crystal & functional & binding energy [meV/Å²] & spacing [Å] & interface dipole [eV] \\
\hline
SnO/MoTe$_2$ vdW heterojunction & r2SCAN+rVV10 & 13.1 & 3.94 & -0.0430 \\
SnO/GaS vdW heterojunction & r2SCAN+rVV10 & 10.6 & 3.84 & 0.0304 \\
PbO/PtSe$_2$ vdW heterojunction & r2SCAN+rVV10 & 13.5 & 3.50 & -0.460 \\
WTeSe/ZrSSe vdW heterojunction & r2SCAN+rVV10 & 15.7 & 3.48 & -0.105 \\
Mo$_{0.25}$W$_{0.75}$Te$_2$/MoSi$_2$N$_4$ vdW heterojunction & r2SCAN+rVV10 & 18.5 & 3.60 & 0.150 \\
InOCl on ZrSe2 & r2SCAN+rVV10 & 10.0 & 3.33 & -0.0433 \\
HfSSe/ZrSSe vdW heterojunction & r2SCAN+rVV10 & 13.9 & 3.43 & -0.0251 \\
SnS$_2$/HfS$_2$ vdW heterojunction & r2SCAN+rVV10 & 13.0 & 3.36 & -0.0384 \\